Calculated properties

With r2SCAN-D4//ωB97X-D3(BJ), we obtain for the gas-phase dissociation Fe(acac) → Fe + acac (acac: acetylacetonato) (remark: not checked against measurements; a ground state's spin is unsure) a bond dissociation energy at 0 K of 3.80 eV.
Calculations on a-In-Ga-Zn-O (In:Ga:Zn = 3:2:1) containing an O_i defect (site geometry at q = 0: peroxide, O(1)–In 2.13, 2.27 Å, O(2)–In 2.23, 2.25, 2.34 Å) with HISS (remark: a learned potential made the glass; not checked against measurements, and a related check on crystals missed; a single hole may be bound too weakly; one site in one model) yield a transition level below conduction band (0/-1) of 0.97 eV, a transition level below conduction band (-1/-2) of 1.90 eV, a transition level above valence band (0/-1) of 2.43 eV and a transition level above valence band (-1/-2) of 1.50 eV.
With RPBE on rescaled rev-vdW-DF2 geometries, we obtain for a single magnesium solute atom on a substitutional site 2.4 Å below the (111) surface of aluminum (remark: the same calculation in rev-vdW-DF2 missed its lab check on pure metals) a substitution energy (Mg taken from solid Mg, Al returned to solid Al) of 0.15 eV and a segregation energy (from the like site 4.7 Å deep, negative if this site is favored) of 0.03 eV.
Calculations on an O atom (bonded to 1 In and 2 Ga at 1.81 to 2.31 Å) in amorphous 1:3:2 indium-gallium-zinc oxide (defect-free quenched configuration #4) with r2SCAN with semicore states (remark: such values missed their lab check; a learned potential made the glass; the sign means little, as η is near 1) yield a quadrupole coupling C_Q of ¹⁷O of -5.07 MHz.
With r2SCAN+rVV10, we obtain for tetragonal (P42/nmc) ZrO2 co-doped with 3.12 at.% La and 3.12 at.% Ta (cation basis) (unstressed, disorder represented by a single Zr30LaTaO64 quasirandom cell) a mean Bader charge of La of 2.15 e, a mean Bader charge of Zr of 2.70 e, a mean Bader charge of Ta of 2.99 e and a mean Bader charge of O of -1.34 e.
Calculations on gaseous Mo(CNMe) (name: (methyl isocyanide)molybdenum) with ωB97X-D3(BJ) (remark: a ground state's spin is unsure) yield a zero-point energy of 1.259 eV, a lowest harmonic wavenumber of 120 cm-1 and a highest harmonic wavenumber of 3138 cm-1.
Calculations on Ru(acac)3 adsorbed on Ru(0001), with a quarter layer of O in hcp hollows (2×2) (associative (non-dissociative) adsorption at 0.57 nm⁻²) with rev-vdW-DF2 (remark: partly dissociated, with a bond stretched by over 18%) yield a shortest bond from adsorbate Ru to surface O of 2.01 Å.
Calculations on a vacancy of O in alpha-quartz GeO2 (P3121) (charge +2, atom: O with 3 Ge at 1.87 to 1.93 Å, 1.9 Å from the defect) with r2SCAN yield a Bader charge of O (ground state) of -1.28 e and a change in the Bader charge of O (from the perfect crystal) of -0.02 e.
Calculations on the etch step HF(g) → F (on 2 Cu) + H (on 2 Cu) (HF breaking its H-F bond) on clean Cu(100) (1.01 nm² surface cell) with r2SCAN+rVV10 yield a F-H distance at the transition state (a bond that the reaction breaks) of 1.28 Å and a lower bound on the transition state's imaginary frequency of 1159 cm-1.
With HSE06 on r2SCAN geometries, we obtain for a Zn atom (bonded to 4 O at 1.90 to 2.42 Å) in amorphous 5:1:6 indium-gallium-zinc oxide (defect-free quenched configuration #3) (remark: such values missed their lab check; a learned potential made the glass) a quadrupole coupling C_Q of ⁶⁷Zn of 43.3 MHz.
Calculations on S-site H in free-standing GaS single layer with HSE06 (remark: not checked against measurements) yield a formation energy when neutral (from H2 gas and α-S) of 3.44 eV.
Calculations on Ga-doped anatase TiO2 with 2 Ga substituting for Ti and 1 oxygen vacancy per 12 formula units (most stable ordering identified (C2/m), optimized at zero stress, undistorted anatase axes labeled so that a ≤ b, single-domain state at 0 K and fixed strain) with PBEsol (remark: the same calculation in r2SCAN+rVV10 missed its lab check) yield a mean static permittivity of 34.4, a static permittivity along a of 36.4, a static permittivity along b of 44.6 and a static permittivity along c of 22.3.
Calculations on one H2 molecule on free-standing pristine monolayer InSe with transition-state theory on HSE06-D3(BJ) on r2SCAN+rVV10 geometries (remark: not checked against measurements; rough, by a factor of ten or more; no tunnelling) yield a log10 of the rate of crossing the barrier through the sheet in s⁻¹ (per opening, from the gas at 1 bar, 25 °C) of -21.9 and a log10 of the rate of crossing the barrier through the sheet in s⁻¹ (per opening, from the gas at 1 bar, 400 °C) of -5.7.
With RPBE + dilute-defect thermodynamics, we obtain for Al3Ni (Pnma) (0.2 at.% excess Al) (remark: the same calculation in r2SCAN missed its lab check on diffusion in compounds; a lower path may exist) an effective activation energy at 300 °C of diffusion by the Ni vacancy, formation plus migration (along a) of 2.38 eV, an effective activation energy at 300 °C of diffusion by the Al antisite-vacancy pair, formation plus migration (along a) of 2.65 eV and an effective activation energy at 300 °C of diffusion by the Ni antisite-vacancy pair, formation plus migration (along a) of 4.72 eV.
With r2SCAN+rVV10//rev-vdW-DF2, we obtain for the reaction Rh(C2H4)(Cp)* → Rh(C2H4)* + (Cp)* on Rh(211) (remark: this method puts whole depositions too far uphill; the slab's lower magnetic state isn't used) a reaction energy (each species adsorbed separately) of -0.62 eV.
Calculations on an additional indium atom in the amorphous SiO2 matrix (q = 0, ensemble mean over amorphous models, lowest-energy site in each) with r2SCAN (remark: this method missed its lab check; a learned potential made the glass) yield a distance from In to its nearest atom of 3.06 Å.